Computed values

DFT-PBEsol gives ordered Ba0.5Ca0.5H2GeO4 in I-4 (remark: doubtful: the cell and its end members may not have kept one structure) an energy of mixing from BaH2GeO4 and CaH2GeO4 in the I-42d structure of 23.55 meV/atom.